First-principles data

MgSnF6 (magnesium hexafluorostannate) (R-3) / DFT-r2SCAN / calculated density: 3.98 g/cc / formation energy with respect to competing phases: -94 meV/atom / cohesive energy Ec: 4.45 eV per atom
Ac3Cu4Si4 (P-4m2) / DFT-r2SCAN / calculated density: 7.57 g/cc / formation energy with respect to competing phases: 7 meV/atom / cohesive energy Ec: 4.63 eV per atom / density of states at the Fermi level: 0.38 per eV per atom
Y2ThNi2 (Pnnm) / DFT-r2SCAN / calculated density: 7.51 g/cc / formation energy with respect to competing phases: 14 meV/atom / cohesive energy Ec: 5.01 eV per atom / density of states at the Fermi level: 0.88 per eV per atom
IrAg12Au7Zn8 (R3m) / DFT-r2SCAN / calculated density: 12.26 g/cc / formation energy with respect to competing phases: 119 meV/atom / cohesive energy Ec: 2.79 eV per atom / density of states at the Fermi level: 0.28 per eV per atom
SnV(BO3)2 (R-3) / DFT-r2SCAN / calculated density: 4.84 g/cc / formation energy with respect to competing phases: 49 meV/atom / cohesive energy Ec: 6.07 eV per atom
TlSnSbO6 (P312) / DFT-r2SCAN / calculated density: 7.77 g/cc / cohesive energy Ec: 4.19 eV per atom
Au5Zn (C2/m) / DFT-r2SCAN / calculated density: 17.14 g/cc / formation energy with respect to competing phases: 18 meV/atom / cohesive energy Ec: 3.18 eV per atom / density of states at the Fermi level: 0.26 per eV per atom
BaLu2Sn2Se (Pmmn) / r2SCAN+rVV10 / calculated density: 7.81 g/cc / formation energy with respect to competing phases: 77 meV/atom / cohesive energy Ec: 4.71 eV per atom / density of states at the Fermi level: 0.35 per eV per atom
Be2AlSbTe2 (P63mc) / r2SCAN+rVV10 / calculated density: 4.73 g/cc / cohesive energy Ec: 3.56 eV per atom
Ba2La8Al2BiO3Te (Cmmm) / r2SCAN+rVV10 / calculated density: 6.34 g/cc / formation energy with respect to competing phases: 53 meV/atom / cohesive energy Ec: 5.11 eV per atom / density of states at the Fermi level: 0.73 per eV per atom
InTeI (Pmn21) / r2SCAN+rVV10 / calculated density: 5.22 g/cc / formation energy with respect to competing phases: -19 meV/atom / cohesive energy Ec: 2.73 eV per atom [measured: InTeI (monoclinic, P21/c): density 5.07 g/cm³ (experimental density, not X-ray)]
TbSiSe3 (R-3) / DFT-r2SCAN / calculated density: 4.98 g/cc / formation energy with respect to competing phases: 22 meV/atom
W2CoB2 (Immm) / DFT-r2SCAN / calculated density: 14.65 g/cc / formation energy with respect to competing phases: -17 meV/atom / cohesive energy Ec: 7.03 eV per atom / density of states at the Fermi level: 0.47 per eV per atom
perovskite lanthanum vanadium trioxide (Pnma) / DFT-r2SCAN / calculated density: 6.56 g/cc / cohesive energy Ec: 6.71 eV per atom
Pt2Br3F5 (P21) / rev-vdW-DF2 / calculated density: 6.47 g/cc / formation energy with respect to competing phases: 26 meV/atom
NiZn3 (I4/mmm) / DFT-r2SCAN / calculated density: 8.42 g/cc / formation energy with respect to competing phases: 33 meV/atom / cohesive energy Ec: 2.44 eV per atom / density of states at the Fermi level: 0.26 per eV per atom